Simulation summary

Crystal & System & Functional & Remark & Result \\
\hline
Si$_3$Ge in the P-4m2 structure with 12.5% Tl occupancy of the Ge sublattice (1.5×10²¹ cm⁻³) & ordered alloy, periodic array of neutral dopants, at the undoped r2SCAN lattice, no spin-orbit coupling & TASK on r2SCAN geometries & not checked against measurements & depth of E$_F$ below the valence-band edge for rigid undoped-host bands with the same hole count 0.479 eV; Fermi-level DOS of the undoped crystal in the rigid-band approximation (RBA) at the same hole density p 5.3e+21 per eV per cm³ \\
Zn-doped AlAs (F-43m, 3.4×10²⁰ cm⁻³, 1.56% of Al sites substituted) & periodic array of neutral dopants, at the undoped r2SCAN lattice, no spin-orbit coupling & TASK on r2SCAN geometries & not checked against measurements & distance of E$_F$ below the VB edge (undoped host, equal number of holes, jellium countercharge) 0.091 eV \\
Be-doped SiGe (F-43m, 7.3×10²⁰ cm⁻³, 3.12% of Ge sites substituted) & ordered alloy, periodic array of neutral dopants, at the undoped r2SCAN lattice, no spin-orbit coupling & TASK on r2SCAN geometries & not checked against measurements & depth of E$_F$ below the valence-band edge for rigid undoped-host bands with the same hole count 0.501 eV; Fermi-level DOS of the undoped crystal in the rigid-band approximation (RBA) at the same hole density p 5e+21 per eV per cm³ \\
InAlP$_2$ in the P-4m2 structure with 12.5% Cd occupancy of the Al sublattice (1.4×10²¹ cm⁻³) & ordered alloy, periodic array of neutral dopants, at the undoped r2SCAN lattice, no spin-orbit coupling & TASK on r2SCAN geometries & not checked against measurements & distance of E$_F$ below the VB edge (undoped host, equal number of holes, jellium countercharge) 0.303 eV \\
γ-InSe (R3m) with 3.12 % of the In atoms substituted by Zn, i.e. 5.3×10²⁰ Zn per cm³ & bulk layered crystal, periodic array of neutral dopants, site beside 3 Se and 1 In (in its layer's lower half, along z), at the undoped r2SCAN+rVV10 lattice, site symmetry 3m, no spin-orbit coupling & LAK on r2SCAN+rVV10 geometries & not checked against measurements; another form is close in energy, and other methods may prefer it & E$_V$ − E$_F$ 0.283 eV; conduction band minimum relative to the Fermi level 1.383 eV \\
GaP (F-43m) with Ge on 3.12% of the P sites (7.7×10²⁰ cm⁻³) & periodic array of neutral dopants, at the undoped r2SCAN lattice, no spin-orbit coupling & HSE06 on r2SCAN geometries & not checked against measurements & distance of E$_F$ below the VB edge (undoped host, equal number of holes, jellium countercharge) 0.223 eV \\
niobium-doped 2H-MoTe$_2$ (P63/mmc) at a doping level of 2.6×10²⁰ atoms/cm³ (2% Mo-site substitution) & bulk layered crystal, periodic array of neutral dopants, at the undoped r2SCAN+rVV10 lattice, no spin-orbit coupling & TASK on r2SCAN+rVV10 geometries & not checked against measurements; the sampled k-points may miss some valleys & distance of E$_F$ below the VB edge (undoped host, equal number of holes, jellium countercharge) 0.090 eV \\
Be-substituted cubic BN (F-43m) ([Be] = 5.3×10²¹ cm⁻³, 6.25% of B sites) & periodic array of neutral dopants, at the undoped r2SCAN lattice, no spin-orbit coupling & TASK on r2SCAN geometries & not checked against measurements; the Fermi level is uncertain & E$_V$ − E$_F$ 0.454 eV; conduction band minimum relative to the Fermi level 5.924 eV \\
GaSb (F-43m) with Ca on 3.12% of the Ga sites (5.5×10²⁰ cm⁻³) & periodic array of neutral dopants, at the undoped r2SCAN+rVV10 lattice, site symmetry 3m, no spin-orbit coupling & r2SCAN & not checked against measurements; another form is close in energy, and other methods may prefer it & distance of E$_F$ below the VB edge (undoped host, equal number of holes, jellium countercharge) 0.253 eV \\
Be-doped AlP (F-43m, 3.8×10²⁰ cm⁻³, 1.56% of Al sites substituted) & periodic array of neutral dopants, at the undoped r2SCAN lattice, no spin-orbit coupling & LAK on r2SCAN geometries & not checked against measurements & depth of E$_F$ below the valence-band edge for rigid undoped-host bands with the same hole count 0.080 eV; Fermi-level DOS of the undoped crystal in the rigid-band approximation (RBA) at the same hole density p 7e+21 per eV per cm³ \\
Ge (Fd-3m) doped with 0.781 at.% substitutional Mg (3.4×10²⁰ cm⁻³) & periodic array of neutral dopants, at the undoped r2SCAN lattice, no spin-orbit coupling, conduction band edge taken at L & r2SCAN & not checked against measurements & distance of E$_F$ below the VB edge (undoped host, equal number of holes, jellium countercharge) 0.327 eV \\
CdTe (F-43m) with Sb on 3.12% of the Te sites (4.5×10²⁰ cm⁻³) & periodic array of neutral dopants, at the undoped r2SCAN+rVV10 lattice, no spin-orbit coupling & r2SCAN & not checked against measurements & depth of E$_F$ below the valence-band edge for rigid undoped-host bands with the same hole count 0.126 eV; Fermi-level DOS of the undoped crystal in the rigid-band approximation (RBA) at the same hole density p 5.4e+21 per eV per cm³ \\
GaAlAs$_2$ in the P-4m2 structure with 12.5% Mg occupancy of the Ga sublattice (1.4×10²¹ cm⁻³) & ordered alloy, periodic array of neutral dopants, at the undoped r2SCAN lattice, no spin-orbit coupling & HSE06 on r2SCAN geometries & not checked against measurements & E$_V$ − E$_F$ 0.260 eV; conduction band minimum relative to the Fermi level 2.206 eV \\
InP (F-43m) with Mn on 3.12% of the In sites (6.1×10²⁰ cm⁻³) & periodic array of neutral dopants, at the undoped r2SCAN+rVV10 lattice, site symmetry -43m, no spin-orbit coupling & TASK on r2SCAN geometries & not checked against measurements & E$_V$ − E$_F$ 0.095 eV; conduction band minimum relative to the Fermi level 1.915 eV \\
Mg-doped InSb (F-43m, 2.3×10²⁰ cm⁻³, 1.56% of In sites substituted) & periodic array of neutral dopants, at the undoped r2SCAN+rVV10 lattice, no spin-orbit coupling & LAK on r2SCAN geometries & not checked against measurements & depth of E$_F$ below the valence-band edge for rigid undoped-host bands with the same hole count 0.126 eV; Fermi-level DOS of the undoped crystal in the rigid-band approximation (RBA) at the same hole density p 2.8e+21 per eV per cm³ \\
Na-doped ZnTe (F-43m, 6.25% of Zn sites substituted, 1.1×10²¹ cm⁻³) & periodic array of neutral dopants, at the undoped r2SCAN+rVV10 lattice, no spin-orbit coupling & TASK on r2SCAN geometries & not checked against measurements & depth of E$_F$ below the valence-band edge for rigid undoped-host bands with the same hole count 0.258 eV; Fermi-level DOS of the undoped crystal in the rigid-band approximation (RBA) at the same hole density p 6.8e+21 per eV per cm³ \\